crystal & system & functional & remark & isotropic hyperfine interaction constant of the ¹⁷O nucleus [MHz] & ¹⁷O hyperfine coupling A$_{xx}$ (smallest-magnitude principal value) [MHz] & principal ¹⁷O hyperfine coupling constant of intermediate magnitude [MHz] & principal ¹⁷O hyperfine coupling constant of largest magnitude [MHz] \\
\hline
amorphous indium zinc oxide with an atomic In:Zn ratio of 1:2 & O atom (neighbours Zn at 1.95 Å (which has 4 O), Zn at 1.97 Å (4 O), In at 2.19 Å (6 O), In at 2.30 Å (6 O); 2.44 Å from the defect) at interstitial H (charge 0; as H on metal; nearest metals Zn at 1.7 Å, In at 2.4 Å, Zn at 2.8 Å, In at 2.9 Å and Zn at 3.1 Å) & HSE06 on r2SCAN geometries & a learned potential made the glass; the structure isn't a minimum in HSE06; this form is never the stable one in HSE06 & -31.8 & -1.2 & -1.7 & -92.4 \\